Al₃Rh (space group Pm-3m, cubic), (111) surface, d_slab = 17.7 Å | PBEsol | N(E) within ~0.2 eV of EF 0.279 states/eV per atom
PbCuO₂ (space group P4mm, tetragonal), two-dimensional structure, 2 ML | rev-vdW-DF2 | N(E) within ~0.2 eV of EF 0.259 states/eV per atom